Mo self-diffusion along the Σ19 (116)[1-10] symmetric tilt grain boundary in bcc Mo by RPBE (remark: the same calculation in r2SCAN missed its lab check; may depend on the cell's width) -> E$_{m}$(Mo_i) along [33$\bar{1}$], self-interstitial 2.62 eV
Mo self-diffusion along the coincidence interface of Mo(110) with Ta-terminated WC-type TaN(0001), 15:14 supercell match, relative rotation 0.4°, with the strain (1.4% and -0.7%) applied to TaN by RPBE (remark: the same calculation in r2SCAN missed its lab check; an idealized interface; metastable, as the host can rebuild around the defect) -> E$_{m}$(Mo_i) along [$\bar{1}$11], self-interstitial 0.78 eV, E$_{m}$(Mo_i) along [1$\bar{1}$2], self-interstitial 0.39 eV